Calculated properties

Crystal	Space group	Case	experimental value	Method	Longitudinal speed of sound in a polycrystal [km/s]	Transverse speed of sound in a polycrystal [km/s]	Elastic Debye temperature [K]
cubic Fe	Fm-3m	-	Fe (Im-3m): longitudinal speed of sound 5900 m/s (298 K); Fe (phase not stated): transverse speed of sound 3240 m/s (polycrystal, 293 K, isotropic, unbounded solid), Debye temperature 470 K (low temperature limit)	MACE-MPA-0 (machine-learned potential)	4.277	2.899	432.7
GaAs	P63/mmc	-	GaAs (F-43m): longitudinal speed of sound 5.12 km/s, transverse speed of sound 3.35 km/s (300 K); GaAs (cubic, F-43m): Debye temperature 345 K (300 K)	r²SCAN	4.086	1.736	218.5
cubic LiMgPtSn	F-43m	-	-	MACE-MPA-0 (machine-learned potential)	3.923	2.017	261.2
cubic LiHg	Pm-3m	with the lattice vectors of LiMg	-	PET-MAD-S 1.6 (machine-learned potential)	1.752	0.818	100.7
cubic LuHgSn	F-43m	-	-	SevenNet-0 (machine-learned potential)	2.622	0.602	68.52
HfZr	R-3m	-	-	PBE	3.939	1.941	228.4
cubic KMg2Ga	F-43m	-	-	PET-MAD-S 1.6 (machine-learned potential)	3.386	1.229	140.3
KCl	-	-	longitudinal speed of sound 3.92 km/s (298 K), transverse speed of sound 2.18 km/s (sylvite, isotropic polycrystalline average), Debye temperature 230 K (low-temperature value)	SevenNet-0 (machine-learned potential)	3.395	1.861	193.9